Computed values

Calculations on K₃TiMn₂P₃S (Cm, monoclinic) with r2SCAN+rVV10 yield a largest atomic moment of 3.98 μB, a magnetisation of 0.00 T and a lead of parallel spins over the best other order of -93 meV per magnetic atom.
With r2SCAN, we obtain for Al3VO7 (R3) a net magnetic moment of 0.00 μB per atom.